DFT results

According to r2SCAN+rVV10, the monoclinic CdCu2Se3SiTe (010) surface (Cm, No. 8) has a surface energy γ of 0.6 J/m^2.
At the r2SCAN level, the monoclinic magnesium zinc sulfide Mg2ZnS3 (33-1) surface (Cc, No. 9) shows a surface energy γ of 0.6 J/m^2.
According to r2SCAN, the orthorhombic calcium rhodium phosphide Ca2Rh3P3 (001) surface (Immm, No. 71) has a surface energy γ of 1.0 J/m^2.
At the r2SCAN level, the tetragonal intermetallic Ti2Al (321) surface (I4/mcm, No. 140) shows a surface energy γ of 1.8 J/m^2.
According to r2SCAN, the (111) surface of Mg7Sc16CrO32 (P-43m) (remark: may be polar) has a surface energy γ of 1.7 J/m^2.
At the r2SCAN+rVV10 level, the hexagonal yttrium rhodium silicide YRh2Si (10-10) surface (P63/mmc, No. 194) shows a surface energy γ of 2.2 J/m^2.
According to r2SCAN, the (010) surface of Ag2CdSnSeS3 (Pc) has a surface energy γ of 0.3 J/m^2.
At the r2SCAN level, the (1-20) surface of Bi17In6AlO36 (P1) (remark: perhaps lowered by a distortion) shows a surface energy γ of 0.4 J/m^2.
According to r2SCAN, the (011) surface of Zr3Cu4Si4 (Immm) has a surface energy γ of 1.8 J/m^2.
According to r2SCAN+rVV10, the monoclinic AgAuGa2Se2Te2 (20-1) surface (C2, No. 5) has a surface energy γ of 0.6 J/m^2.
At the r2SCAN level, the monoclinic yttrium gallium oxide Y4Ga2O9 (001) surface (P21/c, No. 14) shows a surface energy γ of 1.3 J/m^2.
According to r2SCAN, the tetragonal intermetallic ScTi2Co3 (103) surface (P4/mmm, No. 123) has a surface energy γ of 2.2 J/m^2.